Calculated properties

[r²SCAN] SrLa2Mn3Sn3 in P4/nmm: heat of formation = -0.57 eV/atom
[r²SCAN] Ca3Mg2Cu2Sb4 in P-3m1: density = 4.64 g/cm^3, energy relative to competing phases = 13 meV per atom, cohesive energy of the solid = 3.34 eV/atom
[HSE06] La3Au3BiSb3 in R3m: density = 9.09 g/cm^3, energy relative to competing phases = 144 meV per atom
[HSEsol] β-magnesium dihydride in Pa-3: magnetic moment per atom = 0.00 μB per atom
[r²SCAN] Mo2Mn3Ge3 in P6_3/mcm: V/N = 15.4 Å³ per atom
[r²SCAN] ZnGeO3 in Pnma: heat of formation = -1.67 eV/atom
[HSE06] Be3V2O8 in P-4, temperature: 300: lattice thermal conductivity along the c axis at 300 K (BTE, HSE06) = 18.52 W m⁻¹ K⁻¹
[HSE06 with spin-orbit coupling] SrSn2 in P-3m1: bandgap calculated using HSE06 with SOC = 0.00 eV, signed inversion gap at the HSE06 level (positive if normal, negative if inverted) = -1.22 eV, HSE06 topological band gap = 0.00 eV